Calculated properties

Crystal	Functional	Remark	Result
ZrVSi/Ge(100)	r2SCAN with HSE06 band edges	this method failed its lab check	n-SBH 0.52 eV; p-SBH 0.13 eV
amorphous SiO2/largely crystalline HfO2 with an oxide layer of 75% Ta and 25% Ca	r2SCAN with HSE06's opening	a learned potential made the glass	theoretical electronic band gap of the slab model 4.738 eV